Computed values

compound & symmetry & case & functional & result \\
\hline
strontium digermanide (SrGe$_2$) & - & thin film exposing the (11$\bar{2}$0) face, about 8 Å thick & DFT-PBEsol & E$_{vac}$ − E$_F$ 3.6 eV \\
GaAlP2 & R3m & Cd substituting for Al, 1 in 7 & DFT-PBEsol & substitution energy E$_{sub}$ 1.4 eV \\
yttrium orthoaluminate (YAlO$_3$) & R32, #155 & Ca$_{Y}$, 1 in 8 & WC & calculated max. energy gap near E$_F$ 4.061 eV; calculated energy gap between occupied and unoccupied states 0.000 eV \\
intermetallic TaNb & Pm$\bar{3}$m, #221 & (110)-oriented surface, 11.6 Å film & RPBE & calculated E$_{gap}$ 0.0 eV \\